According to RPBE//r2SCAN+rVV10, the reaction HBr(g) → Br(surface) + 1/2 H2(g) on initially bare Cu(100), after adsorbing 3.9 Br per nm² (1.01 nm² cell) (remark: r2SCAN+rVV10 missed its lab check) has a ΔEr averaged over coverage from 0 to this value of -1.07 eV.
According to PBEsol on rescaled r2SCAN geometries, a free-standing 1.94 nm thick (100) film of RuAl (Pm-3m) (13 atomic layers, both faces Al-terminated) (remark: not checked against measurements) has a formation energy per atom relative to the bulk compound at 0 K (chemical potential of excess atoms taken from aluminum metal) of 0.070 eV/atom and a 0 K surface excess energy per nominal area with a metallic Al reservoir for off-stoichiometric atoms of 0.82 J m⁻².
According to harmonic transition-state theory on r2SCAN+rVV10//rev-vdW-DF2, the splitting of surface-bound NO into adsorbed nitrogen and oxygen atoms on Si-terminated TaSi₂(10-12) (remark: the same calculation in rev-vdW-DF2 missed its lab check on barriers; the surface itself rearranges) has a log10 of the forward rate constant in s⁻¹ at 200 °C of 10.0, a log10 of the forward rate constant in s⁻¹ at 300 °C of 10.5, a log10 of the forward rate constant in s⁻¹ at 400 °C of 10.9 and a lg(k_rev/s⁻¹) at 300 °C, site-normalised, unit coverages of -20.1.
At the DFT (r2SCAN) level, a free-standing [010] NW (diameter 0.57 nm) of Ni₂Si (Pnma, orthorhombic) (9-atom Ni₆Si₃ repeat unit, axial transport at 300 K) (remark: not checked against measurements; another spin state competes) shows a G_ball of 2.58 G₀, a ballistic electrical conductance divided by cross-section area of 0.771 ×10¹⁵ S/m², a Sharvin conductance per unit area relative to the bulk value of 1.18 and a conductivity normalised by its bulk value at the same constant τ of 0.803.
At the PBEsol ΔSCF on r2SCAN+rVV10 geometries level, a surface Al atom (bonded to 3 N, and to F of the adsorbate; 0.2 Å below the adsorbate-free surface's top heavy atom; one of 2 alike) beside intact adsorbed SiF4 on clean AlN(10-10) (at a coverage of 1.08/nm²) (remark: its lab check passed, but had no case like this; at best metastable, as a reacted form is lower) shows an Al 2p3/2 BE shift from the substrate signal of 0.87 eV.
According to r2SCAN+rVV10, o-Hf₀.₂₅Zr₀.₇₅O₂ (Pca2₁, polar) with 1.56% of O sites vacant and uncompensated (stress-free, single Zr₂₄Hf₈O₆₃ special quasirandom structure, collective polarization reversal through the nonpolar tetragonal intermediate) has a mean displacement of the anion sublattice relative to the cation sublattice of 0.594 Å and an anion effective charge Z_eff averaged over its displacement of -1.97 e.
According to ωB97M-V//ωB97X-D3(BJ), the addition reaction MoO₂Cl₂ + HI → MoO(OH)Cl₂I in the gas phase has an Eckart tunnelling factor κ at 100 °C for the highest TS of 2.2, an Eckart tunnelling factor κ at 200 °C for the highest TS of 1.6, an Eckart tunnelling factor κ at 300 °C for the highest TS of 1.4 and an Eckart tunnelling factor κ at 400 °C for the highest TS of 1.3.
According to LAK on r2SCAN geometries, an O atom (neighbours Ga at 1.81 Å (which has 4 O), Ga at 1.86 Å (3 O), In at 2.39 Å (4 O); 3.21 Å from the defect) at an O vacancy holding one H (charge -1; as H on metal; the missing O was bonded to 2 Ga and 1 Zn; nearest metals Ga at 2.0 Å, Ga at 2.2 Å, In at 2.6 Å, Zn at 2.6 Å and Ga at 3.3 Å) in amorphous InGaZnO₄ with a low mass density of 5.24 g cm⁻³ (remark: such values missed their lab check; a learned potential made the glass; it may ionize in a larger cell; metals trap two of the electrons, and in HSE06 such forms are almost never as stable as charge +1) has a ¹⁷O C_Q of 4.12 MHz and an electric-field-gradient (EFG) asymmetry η of 0.52.
According to rev-vdW-DF2, the surface reaction Ir(cyclo[C(CH₂)CHCHCHCH])(chd)(ads) → Ir(chd)(ads) + cyclo[C(CH₂)CHCHCHCH](ads) on Ir(111) (chd: 1,3-cyclohexadiene) (remark: this method puts whole depositions too far uphill) has a reaction energy for separately adsorbed reactants and products of -0.61 eV.
According to PBE0-D3(BJ)//ωB97X-D3(BJ), vapor-phase Fe(CO)₃(OH₂) splitting into neutral Fe(CO)₂(OH₂) and CO fragments (remark: not checked against measurements) has a bond dissociation energy at 0 K of 1.52 eV.
According to r2SCAN+rVV10, atomic H adsorbed on fluorinated wurtzite ZnO(10-10), with 11.9 F per nm² (surface coverage 0.75 /nm²) (remark: a self-trapped state could be lower; the gap nearly closes, so it's sensitive to the cell and method; the surface is metastable, as it has a lower form; a bond of the surface opens) has a net Bader charge of the adsorbate of 0.60 e, a vacuum level shift ΔE_vac due to adsorption of -0.71 eV and an absolute value of the Hirshfeld magnetic moment on the adsorbate of 0.00 Bohr magnetons.
At the HSE06 on r2SCAN+rVV10 geometries level, scandium-doped wurtzite GaN (8.33% of cation sites) ((0001) film, +1% biaxial strain, one Ga₄₄Sc₄N₄₈ SQS, lowest-barrier unconstrained switching path found, 48 f.u.) shows a calculated band-gap energy (at the transition state) of 3.1 eV.